DFT results

r2SCAN run on cubic NiSi₂ (Fm3̄m, #225), H at a vacancy trap on the Si sublattice, H next to 1 Ni and 1 Si, including the vacancy's formation, H taken from H2 gas, removed Si referred to the pure element (remark: not checked against measurements) finished: solution energy E_sol excluding zero-point energy = 0.75 eV, heat of solution with zero-point correction = 0.80 eV
optB86b-vdW on r2SCAN geometries run on tetragonal IrO₂ (P4₂/mnm, #136), point defect Zr_Ir (remark: not checked against measurements) finished: dissolution energy of Zr with elemental bulk Zr and Ir as reference states = -6.83 eV